crystal; space group; case; method; remark; result
BaAu5; P6/mmm, no. 191; -; r²SCAN+D3(BJ)-ATM; -; DOS near EF (about ±0.4 eV) 0.396 states/eV per atom
CaHfZrIr2; I-4m2, no. 119; -; HSE; -; "DOS near EF (about ±0.4 eV) 0.528 states/eV per atom; maximum phonon frequency at Γ (simulation cell) 248.1 cm^-1; formation energy referenced to the I4/mmm phases of CaHf2Ir2 and CaZr2Ir2 0.654 meV atom⁻¹"
ScZrRuPt; I-4m2, no. 119; -; rev-vdW-DF2; -; DOS near EF (about ±0.4 eV) 0.706 states/eV per atom
BaMg2InGa; Fmm2, no. 42; -; HSE; -; DOS near EF (about ±0.4 eV) 0.463 states/eV per atom
Co3NiCu8; P-3m1, no. 164; -; HSE; -; "DOS near EF (about ±0.4 eV) 0.269 states/eV per atom; spin polarization near the Fermi level -15.78 %; largest local spin magnetic moment μ_spin 2.204 μ_B"
Mo2Ru; Fd-3m, no. 227; -; r²SCAN; -; "DOS near EF (about ±0.4 eV) 0.688 states/eV per atom; maximum phonon frequency at Γ (simulation cell) 369.9 cm^-1"
Ta2TiCo9; P-3m1; +1.5% biaxial strain in the (0001) plane; r²SCAN+SOC; -; "DOS near EF (about ±0.4 eV) 0.936 states/eV per atom; strain energy per atom 8.690 meV atom⁻¹; mean in-plane normal stress in the tension-positive convention 7.999 GPa"
Ca8SnGeP2; I4/mmm, no. 139; -; LDA; -; "DOS near EF (about ±0.4 eV) 0.395 states/eV per atom; G_VRH 24.66 GPa; Young's modulus (Voigt–Reuss–Hill average) 62.20 GPa; maximum phonon frequency at Γ (simulation cell) 228.1 cm^-1; formation energy referenced to the P4/mmm phases of Ca4GeP and Ca4SnP 2.715 meV atom⁻¹; ν (Hill average) 0.261"
ZrTa2Rh9; P-3m1, no. 164; -1% strain applied along the [11-20] axis; r²SCAN; -; "DOS near EF (about ±0.4 eV) 0.626 states/eV per atom; strain energy per atom 1.917 meV atom⁻¹; uniaxial normal stress (compression negative) -4.220 GPa"
Ca10CuAg; I4/mmm, no. 139; -; GGA-PBEsol; -; "DOS near EF (about ±0.4 eV) 1.040 states/eV per atom; G_VRH 11.12 GPa; Young's modulus (Voigt–Reuss–Hill average) 28.59 GPa; maximum phonon frequency at Γ (simulation cell) 185.7 cm^-1; formation energy referenced to the P4/mmm phases of Ca5Ag and Ca5Cu 2.164 meV atom⁻¹; ν (Hill average) 0.285"
Ti3Sn2S5Se5; P3m1; at 4 GPa; r²SCAN+D3(BJ); -; DOS near EF (about ±0.4 eV) 0.227 states/eV per atom
Ti5MoAl2C4; P3m1, no. 156; -; HSE12s; -; DOS near EF (about ±0.4 eV) 0.247 states/eV per atom
La4Ga2Si3Ge3; C2, no. 5; -; HSE; -; DOS near EF (about ±0.4 eV) 0.323 states/eV per atom
ZrNb2MoS8; P3m1, no. 156; -; r²SCAN+D3(BJ); doubtful: two programs disagree under rVV10; DOS near EF (about ±0.4 eV) 0.293 states/eV per atom
WAl; Pm-3m, no. 221; -; GW (G0W0@PBE); -; DOS near EF (about ±0.4 eV) 1.125 states/eV per atom
Zr8Pt2AgAu; I4/mmm; -2.4% biaxial strain in the (100) plane, other dimensions held; r²SCAN+SOC; -; DOS near EF (about ±0.4 eV) 0.571 states/eV per atom
Ti4FeCd; P4/mmm, no. 123; -; GGA-PBEsol; -; "DOS near EF (about ±0.4 eV) 0.827 states/eV per atom; maximum phonon frequency at Γ (simulation cell) 340.9 cm^-1"
Sr2Bi2Se7; Imma; -; GGA-PBEsol; -; DOS near EF (about ±0.4 eV) 0.276 states/eV per atom
Sr4IrRu; P4/mmm, no. 123; -; GGA-PBEsol; -; "DOS near EF (about ±0.4 eV) 0.764 states/eV per atom; maximum phonon frequency at Γ (simulation cell) 159.8 cm^-1"
RuSi (ruthenium monosilicide); P4/nmm, no. 129; -; LDA; -; DOS near EF (about ±0.4 eV) 0.543 states/eV per atom
Cu3ZnO4; P-43m; -; LDA+U; -; DOS near EF (about ±0.4 eV) 0.803 states/eV per atom
Ti2NbPd; Cmmm, no. 65; -; HSE; -; DOS near EF (about ±0.4 eV) 0.708 states/eV per atom
Co2PtNiAlSi; I2_12_12_1, no. 24; -1.5% equibiaxial strain in (100); GGA-PBEsol; -; "DOS near EF (about ±0.4 eV) 0.975 states/eV per atom; strain energy per atom 4.923 meV atom⁻¹; mean in-plane normal stress in the tension-positive convention -3.975 GPa"
Co6ZnGaPb4; P6/mmm, no. 191; -; GGA-PBEsol; -; "DOS near EF (about ±0.4 eV) 1.156 states/eV per atom; spin polarization near the Fermi level -52.04 %; G_VRH 27.24 GPa; Young's modulus (Voigt–Reuss–Hill average) 75.96 GPa; c11 158.0 GPa; c12 141.2 GPa"
WNbTe4; Amm2, no. 38; -; LDA; -; DOS near EF (about ±0.4 eV) 0.492 states/eV per atom
TiTa5; P2/m, no. 10; -; rev-vdW-DF2; -; DOS near EF (about ±0.4 eV) 1.417 states/eV per atom
δ-tungsten mononitride; -; -; TPSS; -; DOS near EF (about ±0.4 eV) 0.530 states/eV per atom
ScCoC2; Amm2; -; N12; -; DOS near EF (about ±0.4 eV) 0.403 states/eV per atom
HfV2In4; I4/mmm, no. 139; -; HSE; -; DOS near EF (about ±0.4 eV) 0.417 states/eV per atom
Hf6ZrTiPd4; I4mm; -; WC; -; DOS near EF (about ±0.4 eV) 0.705 states/eV per atom
Ca3Hf2ZrBi6; C2/m, no. 12; -; HSE; -; "DOS near EF (about ±0.4 eV) 0.191 states/eV per atom; formation energy referenced to the R-3m phases of CaZrBi2 and CaHfBi2 0.128 meV atom⁻¹"
Eu2PdPtGe6; Amm2, no. 38; -; HSEsol; -; "DOS near EF (about ±0.4 eV) 0.283 states/eV per atom; spin polarization near the Fermi level 2.74 %; largest local spin magnetic moment μ_spin 6.944 μ_B"